{"formula": "BaYCuCoO₅", "sg": "P4mm", "xc": "r2SCAN+U and HSE06", "max. thickness-shear k² [%]": 8.4, "highest transverse thin-film piezoelectric coefficient e_31,f [C/m²]": 0.74, "energy-harvesting figure of merit FOM_max [GPa]": 2.7}
{"formula": "BaHfSi₃O₉", "sg": "P-6c2", "xc": "r2SCAN", "max. thickness-shear k² [%]": 0.7, "highest transverse thin-film piezoelectric coefficient e_31,f [C/m²]": 0.23, "energy-harvesting figure of merit FOM_max [GPa]": 0.7}
{"formula": "cadmium zinc selenide CdZnSe₂", "sg": "Cm", "xc": "r2SCAN+rVV10 and r2SCAN", "max. thickness-shear k² [%]": 1.1, "highest transverse thin-film piezoelectric coefficient e_31,f [C/m²]": 0.18, "energy-harvesting figure of merit FOM_max [GPa]": 0.4}
{"formula": "BaAgAuSnSe₄", "sg": "C2", "xc": "r2SCAN+rVV10 and r2SCAN", "max. thickness-shear k² [%]": 6.2, "highest transverse thin-film piezoelectric coefficient e_31,f [C/m²]": 0.36, "energy-harvesting figure of merit FOM_max [GPa]": 1.1}
{"formula": "In₃PO₄", "sg": "P6₃", "xc": "r2SCAN", "max. thickness-shear k² [%]": 0.1, "highest transverse thin-film piezoelectric coefficient e_31,f [C/m²]": 0.08, "energy-harvesting figure of merit FOM_max [GPa]": 0.04}
{"formula": "AuF4", "sg": "Fdd2", "xc": "r2SCAN and HSE06", "max. thickness-shear k² [%]": 0.4, "highest transverse thin-film piezoelectric coefficient e_31,f [C/m²]": 0.09, "energy-harvesting figure of merit FOM_max [GPa]": 0.19}
{"formula": "Sn₂GeSi", "sg": "I-42d", "xc": "r2SCAN", "max. thickness-shear k² [%]": 0.0, "highest transverse thin-film piezoelectric coefficient e_31,f [C/m²]": 0.03, "energy-harvesting figure of merit FOM_max [GPa]": 0.01}
{"formula": "MoSBr", "sg": "F-43m", "xc": "r2SCAN", "max. thickness-shear k² [%]": 0.8, "highest transverse thin-film piezoelectric coefficient e_31,f [C/m²]": 0.16, "energy-harvesting figure of merit FOM_max [GPa]": 0.34}
{"formula": "copper indium aluminum sulfide Cu₂InAlS₄", "sg": "I-42m", "xc": "r2SCAN", "max. thickness-shear k² [%]": 1.8, "highest transverse thin-film piezoelectric coefficient e_31,f [C/m²]": 0.26, "energy-harvesting figure of merit FOM_max [GPa]": 0.8}
{"formula": "CdGaAsS", "sg": "R3m", "xc": "r2SCAN", "max. thickness-shear k² [%]": 0.1, "highest transverse thin-film piezoelectric coefficient e_31,f [C/m²]": 0.09, "energy-harvesting figure of merit FOM_max [GPa]": 0.1}
{"formula": "NiMnO₂(OH)", "sg": "Cmc2₁", "xc": "r2SCAN+U and HSE06", "max. thickness-shear k² [%]": 1.6, "highest transverse thin-film piezoelectric coefficient e_31,f [C/m²]": 0.45, "energy-harvesting figure of merit FOM_max [GPa]": 2.6}
{"formula": "copper cadmium indium sulfide CuCd₂InS₄", "sg": "I-42m", "xc": "r2SCAN", "max. thickness-shear k² [%]": 2.7, "highest transverse thin-film piezoelectric coefficient e_31,f [C/m²]": 0.31, "energy-harvesting figure of merit FOM_max [GPa]": 1.0}
{"formula": "AgAlGeSe₄", "sg": "I-4", "xc": "r2SCAN+rVV10 and r2SCAN", "max. thickness-shear k² [%]": 1.5, "highest transverse thin-film piezoelectric coefficient e_31,f [C/m²]": 0.22, "energy-harvesting figure of merit FOM_max [GPa]": 0.58}
{"formula": "calcium tantalum oxynitride", "sg": "Pmc2₁", "xc": "r2SCAN", "max. thickness-shear k² [%]": 14.3, "highest transverse thin-film piezoelectric coefficient e_31,f [C/m²]": 2.58, "energy-harvesting figure of merit FOM_max [GPa]": 7.8}
{"formula": "barium strontium silicide BaSr₃Si₂", "sg": "Pmc2₁", "xc": "r2SCAN", "max. thickness-shear k² [%]": 1.0, "highest transverse thin-film piezoelectric coefficient e_31,f [C/m²]": 0.30, "energy-harvesting figure of merit FOM_max [GPa]": 0.34}
{"formula": "calcium zinc oxide CaZn₇O₈", "sg": "P3m1", "xc": "r2SCAN", "max. thickness-shear k² [%]": 18.9, "highest transverse thin-film piezoelectric coefficient e_31,f [C/m²]": 1.37, "energy-harvesting figure of merit FOM_max [GPa]": 20.2}